DFT results

1. La3PS6 in Cmc21, No. 36: r²SCAN+rVV10 cell volume per atom 26.9 Å^3/atom
2. Sc-Pd-Cu-Al compound ScPdCuAl in F-43m, No. 216: r2SCAN cell volume per atom 15.4 Å^3/atom
3. KTaSe3 (potassium tantalum selenide) in P63mc, No. 186: r²SCAN+rVV10 cell volume per atom 27.6 Å^3/atom
4. La8InBi5 in I-4: r²SCAN+rVV10 cell volume per atom 34.1 Å^3/atom